Calculated properties

Formula; Case; Functional; Remark; s-orbital spin population in the atom's PAW sphere [electrons]; on-site p spin magnetisation within the PAW radius [electrons]; Spin-up minus spin-down d occupation in the atom's PAW sphere [electrons]
amorphous InGaZnO4; "Ga atom (neighbours O at 1.79, 1.87 and 1.87 Å; nearest metal Zn at 2.76 Å; 1.72 Å from the defect) with the most spin in its sphere at an O vacancy (charge +1; the missing O was bonded to 2 Ga and 1 Zn; nearest metals Ga at 1.7 Å, Zn at 1.9 Å, In at 2.8 Å, Ga at 2.8 Å and In at 3.4 Å)"; r2SCAN meta-GGA; "a learned potential made the glass; this form is never the stable one in HSE06"; 0.075; 0.109; 0.011